Task: estimate the r²SCAN+rVV10 result for melt-quenched amorphous Sb0.52S0.48 (remark: a learned potential made the glass).
Answer: density 4.581 g/cm³, Young's modulus 22.674 GPa, mean coordination 2.593, mean bond length 2.598 Å and formation energy -0.126 eV/atom

Q: What does r²SCAN+rVV10 give for amorphous Hf61Ti19Si12Ta8 oxide (remark: a learned potential made the glass)?
A: The density is 7.365 g/cm³, the Young's modulus is 131.964 GPa, the mean coordination of the cations is 5.841, the mean bond length is 2.027 Å and the formation energy is -3.483 eV/atom.

Q: What does a learned potential give for amorphous Ga14Sb6Te46.4Se33.6?
A: The density is 5.279 g/cm³, the number density is 30.922 atoms/nm³ and the mean coordination is 2.610.

Q: What does r²SCAN+rVV10 give for melt-quenched amorphous Te0.66Si0.23Ge0.11 (remark: a learned potential made the glass)?
A: The density is 4.646 g/cm³, the Young's modulus is 17.713 GPa, the mean coordination is 2.683, the mean bond length is 2.569 Å and the formation energy is 0.033 eV/atom.

Task: estimate the r²SCAN+rVV10 result for melt-quenched amorphous HfTiZrOx (Hf:Ti:Zr = 35:35:30) (remark: a learned potential made the glass).
Answer: density 6.28 g/cm³

Q: What does r²SCAN+rVV10 give for amorphous Si61Y39 oxide (remark: a learned potential made the glass)?
A: The density is 3.539 g/cm³, the Young's modulus is 78.317 GPa, the mean coordination of the cations is 4.935, the mean bond length is 1.968 Å and the formation energy is -3.313 eV/atom.

Q: What does r²SCAN+rVV10 give for melt-quenched amorphous B0.36Ge0.34Si0.3O1.82 (remark: a learned potential made the glass)?
A: The density is 2.648 g/cm³, the Young's modulus is 41.380 GPa, the mean coordination of the cations is 3.651, the mean bond length is 1.594 Å and the formation energy is -2.363 eV/atom.

Task: estimate the r²SCAN+rVV10 result for melt-quenched amorphous hafnium zirconium oxynitride (Hf0.94Zr0.06O0.898N0.735) (remark: a learned potential made the glass).
Answer: density 9.716 g/cm³, Young's modulus 163.168 GPa, mean coordination of the cations 5.930, mean bond length 2.132 Å and formation energy -2.775 eV/atom

Task: estimate the a learned potential result for melt-quenched amorphous lanthanum silicon tantalum oxynitride (La0.46Si0.39Ta0.15O0.942N0.602).
Answer: density 5.567 g/cm³, number density 67.954 atoms/nm³ and mean coordination of the cations 5.658

Q: What does r²SCAN+rVV10 give for melt-quenched amorphous Si0.52Al0.25Zr0.23O1.88 (remark: a learned potential made the glass)?
A: The density is 3.09 g/cm³.

Q: What does r²SCAN+rVV10 give for melt-quenched amorphous Hf0.36Ta0.29Al0.18Zr0.17O2.06 (remark: a learned potential made the glass)?
A: The density is 7.53 g/cm³.

Q: What does r²SCAN give for a-Ti0.58Mo0.24Si0.12W0.06 (remark: a learned potential made the glass)?
A: The density is 6.66 g/cm³.